According to harmonic transition-state theory on rev-vdW-DF2, the Ru(CH2CHCHCH2)(CO)3* fragmentation step giving Ru(CH2CHCHCH2)(CO)2* + CO* on an Ru(0001) slab (remark: this method missed its lab check on barriers) has a log₁₀ of the forward rate constant kf (s⁻¹) at 200 °C of 6.7, a log₁₀ of the forward rate constant kf (s⁻¹) at 300 °C of 8.0, a log₁₀ of the forward rate constant kf (s⁻¹) at 400 °C of 8.9, a log10 of the site-normalized backward rate constant in s⁻¹ at unit coverages, 300 °C of 8.2 and a log10 of the reactive sticking coefficient at 300 °C of 0.0.

According to HSE06 ΔSCF on r2SCAN+rVV10 geometries, a surface O atom (bonded to 2 Hf; 0.7 Å below the adsorbate-free surface's top heavy atom) beside the adsorbed product of the step O-H* + (O)2Hf(C5H5)(NMe2)* → (O)3Hf(C5H5)* + HNMe2 (earlier: HfCp(NMe2)3 binds at O-H and loses NMe2 as HNMe2, then the grafted group loses NMe2 as HNMe2 to another O-H) on (-111)-oriented monoclinic HfO2 after surface hydroxylation (2.3 × 10¹⁴ terminal and 2.3 × 10¹⁴ bridging OH groups/cm²) (coverage 0.76 per nm²) (remark: its lab check passed, but had no case like this; the product may have lower forms) has a binding energy Eb of the oxygen 1s level with respect to the vacuum level of the surface without adsorbates (calibrated to one measured line) of 534.15 eV and an oxygen 1s core-electron binding energy shift (ΔCEBE) from the same level in the substrate of -1.05 eV.

At the ωB97M-V/SMD//B3LYP-D4 level, the second intermediate in the aqueous cleavage of the Ge-Si bond of Ge(SiH3)(OH)2-SiH3 (a cluster model of SiGe) by OH⁻ with N(CH3)4⁺ (3 further explicit waters, etchant at 1 mol/L, its parts already together, associative path; at this point: with the bond broken and a new group on the center) shows an intrinsic atomic orbital partial charge on the central germanium atom of 1.30 e and an IAO charge q(Si) of the leaving atom of -0.29 e.

According to r2SCAN+rVV10, HfO2:Si (Pca2₁, Si on 6.25% of cation sites) (clamped to the polar phase's (111) plane at +1% biaxial strain, in its own lowest orientation, one quasi-random Hf30Si2O64 cell) has an effective number of nearest neighbors of Si of 5.2, an average length of bonds to Si of 1.798 angstrom, an effective number of nearest neighbors of Hf of 6.3, an average length of bonds to Hf of 2.116 angstrom, an effective number of nearest neighbors of O of 3.1 and an average length of bonds to O of 2.081 angstrom.

According to scalar-relativistic PBE0, an isolated pair of neutral Rh and Ir atoms (lowest electronic state found, relative to the separate atoms) (remark: not checked against measurements) has a pair interaction energy at an interatomic distance of 0.4 Å of 7800.3 eV, a pair interaction energy at an interatomic distance of 0.45 Å of 5402.6 eV, a pair interaction energy at an interatomic distance of 0.5 Å of 3832.5 eV, a pair interaction energy at an interatomic distance of 0.6 Å of 2080.0 eV, a pair interaction energy at an interatomic distance of 0.7 Å of 1192.7 eV and a pair interaction energy at an interatomic distance of 0.8 Å of 692.8 eV.

At the scalar-relativistic PBE0 level, the isolated neutral Be–Ag diatomic system (lowest electronic state found, classical scattering by the repulsive part of the potential, by centre-of-mass energy) (remark: not checked against measurements) shows a momentum-transport cross section for collisions at 100 eV of 2.27 Å², a momentum-transport cross section for collisions at 300 eV of 1.26 Å², a momentum-transport cross section for collisions at 1000 eV of 0.555 Å² and a momentum-transport cross section for collisions at 3000 eV of 0.233 Å².

At the HSE06 on r2SCAN geometries level, an O atom (bonded to 3 Ga; 3.15 Å from the defect) at interstitial H (charge -1; as H on metal; nearest metals Zn at 1.7 Å, In at 1.9 Å, Ga at 2.9 Å, In at 3.1 Å and Ga at 3.5 Å) in a-InGaZnO4 (cooling rate 270 K/ps) (remark: such values missed their lab check; a learned potential made the glass; usually not the lowest form at this charge; includes a lasting rearrangement of the glass) shows a nuclear quadrupole coupling constant C_Q of ¹⁷O of 5.40 MHz.

At the HSE level, an O vacancy with added H near the interface of amorphous Al2O3 on amorphous In3GaZn2O8 (2.6 Å into the amorphous In3GaZn2O8 from interface 1) (remark: one site in one model; one charge is only metastable; the glass itself may hold the carrier; the passivant doesn't stay bonded at the defect; includes a wider rearrangement of the stack; its depth differs with its charge; this method missed its lab check) shows a (+3/+1) charge transition level above the a-In3GaZn2O8 VBM of 2.36 eV.